- Pca2₁ ZrO₂ with 3.12% Al on cation sites and 1.56% H on anion sites, zero stress, single Zr₃₁AlO₆₃H SQS, single domain, axis 1 ∥ long axis, axis 3 ∥ P (fluorite reference): r2SCAN+rVV10 (remark: not checked against measurements) elastic constant C44 87 GPa, elastic constant C55 84 GPa, elastic constant C66 121 GPa